Simulation summary

nitrogen substituting for oxygen in amorphous indium gallium zinc oxide (In:Ga:Zn = 1:2:1), at an O site originally bonded to Ga at 1.84 Å, Zn at 1.88 Å, Ga at 1.88 Å by HSE06 (relaxed in HSE06) (remark: a learned potential made the glass; not checked against measurements, and a related check on crystals missed; one site in one model; may include the glass's own relaxation) => effective two-electron correlation energy (U_eff) -0.64 eV
vacant O site near the interface of SiO2 on both polar faces of GaN, 2.5 Å into the amorphous SiO2 from interface 1, the Ga face, (0001), of GaN against SiO2, at a site bonded to 2 Si by HSE06 (remark: one site in one model; a lower state of another sort isn't counted; the defect moves or rebonds away from this site; a charge may be bound only by the small cell; this method missed its lab check) => effective Hubbard correlation energy U of the defect at charge +1 -1.69 eV
Si_C defect near the polar-face SiO2/4H-SiC interface, 3.0 Å into the 4H-SiC from interface 2, the C face, (000-1), of 4H-SiC against SiO2, at a site bonded to 4 Si by HISS (remark: one site in one model; includes a wider rearrangement of the stack; the same calculation in HSE06 missed its lab check) => effective Hubbard correlation energy U of the defect at charge +1 0.41 eV
interstitial O in amorphous In-Ga oxide (In:Ga = 1:2), at a site where it rests at charge 0 as a peroxide ion, with O bonded to Ga at 1.95 Å, In at 2.36 Å, and O bonded to Ga at 1.91 Å, In at 2.17 Å by r2SCAN (remark: a learned potential made the glass; not checked against measurements, and a related check on crystals missed; a single hole may be bound too weakly; one site in one model; includes a lasting rearrangement of the glass) => effective two-electron correlation energy (U_eff) 0.10 eV